Computed values

The (10-10) surface of NiAs-type VP [P63/mmc] (10.7 Å film) was studied in DFT (PBEsol), where its vacuum work function equals 4.81 eV.

As measured, HfTiO4 (Pbcn) has a density of 7.21 g/cm³. Within DFT (PBE), hafnium titanate [I-4m2, No. 119] is found to have a lattice constant a of 3.911 Å, a lattice parameter c of 10.15 Å, a volumetric mass density of 6.213 g cm⁻³, an average nearest-neighbor distance of 1.997 Å and a mean interatomic distance between hafnium and its 6 nearest neighbouring atoms of 2.071 Å.

Ni5Pd3Ag2Cu2In4 [Cm] was studied in AM05 (remark: doubtful: it includes the strain energy of another functional's geometry), where its energy relative to the composition-weighted average of Ni₄AgCuIn₂ and Pd₄AgCuIn₂ in their Pm forms equals 12.01 meV/atom.

Sn₂GeSi [Cm, No. 8] was studied in vdW-DF-C09, where its atomic volume equals 28.5 A^3/atom.

zircon-type bismuth vanadate(110) surface (7.7 Å thick) was studied in DFT (PBEsol), where its conduction band minimum below the vacuum level equals 5.28 eV.

The (110) surface of TaNbC2 [P4/mmm] (6.7 Å film) was studied in MACE-MPA-0 (machine-learned potential), where its surface energy σ equals 1.81 J/m2.

Within PET-OMat-S+D3(BJ) (machine-learned potential), InGaAlP₃(010) surface [Cm, No. 8] (4.0 Å thick) is found to have a surface energy σ of 0.82 J/m2.

Within SevenNet-0+D3(BJ) (machine-learned potential), Hᵢ[0] in rock salt cesium fluoride (32-atom host supercell, F-rich regime) (remark: doubtful: the cell's symmetry or starting geometry may have kept it from a lower structure) is found to have a defect formation energy of 0.15 eV.